Computed values

At the MACE-MPA-0 (machine-learned potential) level, SrGa2Te4 (Cccm) shows a Voigt–Reuss–Hill shear modulus of 16.13 GPa, a Hill-averaged Young's modulus of 39.84 GPa, a Poisson's ratio (Hill) of 0.235, an isotropic aggregate V_P of 3.021 km s⁻¹, a S-wave velocity of the polycrystalline material of 1.778 km s⁻¹ and a Debye temperature derived from elastic moduli of 180.6 K. According to PBEsol, LaTeO4F (C2/m) has a Voigt–Reuss–Hill shear modulus of 12.36 GPa, a Hill-averaged Young's modulus of 33.91 GPa, a Poisson's ratio (Hill) of 0.372, an isotropic aggregate V_P of 3.665 km s⁻¹ and a S-wave velocity of the polycrystalline material of 1.655 km s⁻¹. At the MACE-MPA-0 (machine-learned potential) level, Hg4Ag2Pd3 (Fmm2) shows a Voigt–Reuss–Hill shear modulus of 20.02 GPa, a Hill-averaged Young's modulus of 55.55 GPa, a Γ-point frequency of the computational cell's topmost phonon branch of 138.9 cm-1, an energy relative to the composition-weighted average of Hg4Ag5 and Hg4Pd5 in their I4/mmm forms of -11.41 meV per atom, a Poisson's ratio (Hill) of 0.388 and an isotropic aggregate V_P of 2.877 km s⁻¹. According to PET-OMat-S (machine-learned potential), Ba2CrO3F (P4/nmm) has a Voigt–Reuss–Hill shear modulus of 37.89 GPa, a Hill-averaged Young's modulus of 98.90 GPa, a single-crystal elastic constant C11 of 175.6 GPa, a single-crystal elastic constant C12 of 60.80 GPa, a single-crystal elastic constant C13 of 50.19 GPa and a single-crystal elastic constant C33 of 110.1 GPa. At the PET-MAD-S 1.6 (machine-learned potential) level, Y4Pt4GaSn5 (P1) shows a Voigt–Reuss–Hill shear modulus of 39.37 GPa, a Hill-averaged Young's modulus of 104.1 GPa, a Γ-point frequency of the computational cell's topmost phonon branch of 185.2 cm-1, an energy relative to the composition-weighted average of Y2Pt2Ga3 and Y2Pt2Sn3 in their C2/m forms of 0.992 meV per atom, a Poisson's ratio (Hill) of 0.322 and an isotropic aggregate V_P of 3.915 km s⁻¹. At the PET-MAD-S 1.6 (machine-learned potential) level, Hf2ZnC (Cmcm) shows a Voigt–Reuss–Hill shear modulus of 87.40 GPa, a Hill-averaged Young's modulus of 214.8 GPa, a Poisson's ratio (Hill) of 0.229, an isotropic aggregate V_P of 4.605 km s⁻¹, a S-wave velocity of the polycrystalline material of 2.731 km s⁻¹ and a Debye temperature derived from elastic moduli of 362.0 K. According to PET-OMAD-S (machine-learned potential), NbMoAs3 (Cm) has a Voigt–Reuss–Hill shear modulus of 64.38 GPa, a Hill-averaged Young's modulus of 162.0 GPa, a Γ-point frequency of the computational cell's topmost phonon branch of 306.8 cm-1, an energy relative to the composition-weighted average of Mo2As3 and Nb2As3 in their C2/m forms of 2.652 meV per atom, a Poisson's ratio (Hill) of 0.258 and an isotropic aggregate V_P of 5.042 km s⁻¹. At the SevenNet-l3i5 (machine-learned potential) level, HfZr3Ni4Ga2Sb2 (C2) shows a Voigt–Reuss–Hill shear modulus of 36.08 GPa, a Hill-averaged Young's modulus of 98.85 GPa, a Γ-point frequency of the computational cell's topmost phonon branch of 224.2 cm-1, an energy relative to the composition-weighted average of Zr2Ni2GaSb and Hf2Ni2GaSb in their I-42d forms of 0.548 meV per atom, a Poisson's ratio (Hill) of 0.370 and an isotropic aggregate V_P of 4.687 km s⁻¹. According to PET-OMAD-S (machine-learned potential), ScPd6Pb2 (P-62m) has a Voigt–Reuss–Hill shear modulus of 32.26 GPa, a Hill-averaged Young's modulus of 89.19 GPa, a single-crystal elastic constant C11 of 191.0 GPa, a single-crystal elastic constant C12 of 116.6 GPa, a single-crystal elastic constant C13 of 95.47 GPa and a single-crystal elastic constant C33 of 153.8 GPa. According to SevenNet-l3i5 (machine-learned potential), Rb2CaZn2Se4 (C2/m) has a Voigt–Reuss–Hill shear modulus of 11.93 GPa, a Hill-averaged Young's modulus of 30.58 GPa, a Poisson's ratio (Hill) of 0.282, an isotropic aggregate V_P of 3.082 km s⁻¹, a S-wave velocity of the polycrystalline material of 1.699 km s⁻¹ and a Debye temperature derived from elastic moduli of 182.7 K. At the MACE-MPA-0 (machine-learned potential) level, Zr3Rh2PdAl3 (P-62m) shows a Voigt–Reuss–Hill shear modulus of 37.48 GPa, a Hill-averaged Young's modulus of 103.6 GPa, a single-crystal elastic constant C11 of 202.7 GPa, a single-crystal elastic constant C12 of 105.0 GPa, a single-crystal elastic constant C13 of 140.1 GPa and a single-crystal elastic constant C33 of 147.4 GPa. According to PET-OMat-S (machine-learned potential), CsRbNa4Ag6P4 (P2/m) has a Voigt–Reuss–Hill shear modulus of 8.77 GPa, a Hill-averaged Young's modulus of 23.67 GPa, a Γ-point frequency of the computational cell's topmost phonon branch of 308.3 cm-1, an energy relative to the composition-weighted average of RbNa2Ag3P2 and CsNa2Ag3P2 in their R-3m forms of 0.570 meV per atom, a Poisson's ratio (Hill) of 0.349 and an isotropic aggregate V_P of 2.908 km s⁻¹.